1. Hf1 Mn1 Rh4 Zn2 (P4/mmm): r2SCAN (ρλ)_max (worst transport axis) 21.4 ×10⁻¹⁶ Ω m²
2. Al4 Sc3 Y1 (Pmma): r2SCAN (ρλ)_max (worst transport axis) 24.7 ×10⁻¹⁶ Ω m²
3. Ag5 Ga6 Mg1 (C2/m): r2SCAN (ρλ)_max (worst transport axis) 13.3 ×10⁻¹⁶ Ω m²
4. C6 Sc3 Ta2 W1 (C2/m): r2SCAN (ρλ)_max (worst transport axis) 19.3 ×10⁻¹⁶ Ω m²
5. Ga4 Sc3 Ti1 (Pmma): r2SCAN (ρλ)_max (worst transport axis) 35.7 ×10⁻¹⁶ Ω m², current spin polarisation P -18 %
6. As2 Rh3 Sc1 (C2/m): r2SCAN (ρλ)_max (worst transport axis) 137 ×10⁻¹⁶ Ω m²
7. As1 Ga1 Sb1 Sr2 (P2_1/m): r2SCAN+rVV10 (ρλ)_max (worst transport axis) 407 ×10⁻¹⁶ Ω m²
8. Fe2MnGa (Immm): r2SCAN (ρλ)_max (worst transport axis) 11.7 ×10⁻¹⁶ Ω m², current spin polarisation P 79 %